solid Zr(C16H25NSi)(NMe2)2 (C16H25NSi has SMILES CC(C)(C)[N-][Si](C)(C)[c-]1cc2c(c1)C1CCC2C1), molecular crystal, space group Pbca, 8 formula units per primitive cell, an ordered model of a disordered crystal by r2SCAN-D4//rev-vdW-DF2 (remark: the same calculation in rev-vdW-DF2 missed its lab check on differences between like compounds) -> static sublimation energy without vibrational contributions 110.7 kJ mol⁻¹, sublimation enthalpy at 298 K from the static energy with a −2RT correction 105.7 kJ mol⁻¹, static sublimation energy (D4 dispersion term only) 79.9 kJ mol⁻¹
solid Ru(C20H28) (C20H28 has SMILES CC(C)(C)C([c-]1cccc1)C([c-]1cccc1)C(C)(C)C), molecular crystal, space group 61 (Pbca), unit cell of 8 formula units by r2SCAN-D4//rev-vdW-DF2 (remark: the same calculation in rev-vdW-DF2 missed its lab check on differences between like compounds) -> static sublimation energy without vibrational contributions 113.0 kJ mol⁻¹, sublimation enthalpy at 298 K from the static energy with a −2RT correction 108.1 kJ mol⁻¹, static sublimation energy (D4 dispersion term only) 75.9 kJ mol⁻¹